Simulation summary

Compound	Symmetry	System	Functional	Theoretical energy gap [eV]
IrMoNb2	P4/mmm	-	WC	0.00
Pb5ZnSe6	C2/m	+1% uniaxial strain along [001]	GW (G₀W₀@HSE06)	1.05